Simulation summary

Crystal	Space group	Theory	Remark	E_mix (ref. Fr3ScF6 and Cs3ScF6, both I4/m) [meV atom⁻¹]
Cs2F6FrSc	I4/m, No. 87	PBEsol	doubtful: the cell and its end members may not have kept one structure	7.279